compound  symmetry  method  E_mix (ref. Cr3Si and Mo3Si, both Pm-3n) [meV/atom]
Cr3Mo3Si2  R32  MACE-MPA-0 (machine-learned potential)  55.28